crystal	case	method	remark	result
Si(100)-(2×1) with two Cl atoms per dimer, one at each end	surface Si atom (bonded to Cl and 2 Si, and to C of the adsorbate; 1.9 Å below the adsorbate-free surface's top heavy atom) beside reacted HCOOH (inserted into a surface Si-Si bond), areal coverage of 0.85 per square nanometer	HSE06 ΔSCF on r2SCAN+rVV10 geometries	other products may be lower	core-level Si 2p3/2 binding energy (from the vacuum level of the adsorbate-free surface, calibrated to one measured line) 105.96 eV; core-level Si 2p3/2 binding-energy shift (relative to the substrate's own line) 0.89 eV
dried amorphous SiO2 surface with strained, exposed Si and a free OH density of 1.4 nm⁻²	surface Si atom (bonded to 3 O, and to F of the adsorbate; 1.5 Å below the adsorbate-free surface's top heavy atom) beside reacted WF6 (split into F5W (on O) and F (on Si)), areal coverage of 0.69 per square nanometer	r2SCAN ΔSCF on r2SCAN+rVV10 geometries	its lab check passed, but had no case like this; one small patch, and a learned potential made the glass; the surface is metastable, as it has a lower form; other products may be lower	core-level Si 2p3/2 binding energy (from the vacuum level of the adsorbate-free surface, calibrated to one measured line) 109.29 eV; core-level Si 2p3/2 binding-energy shift (relative to the substrate's own line) 0.48 eV; initial-state part of the Si 2p3/2 shift (relative to the substrate's own line) 0.19 eV; final-state (screening) part of the Si 2p3/2 shift (relative to the substrate's own line) 0.29 eV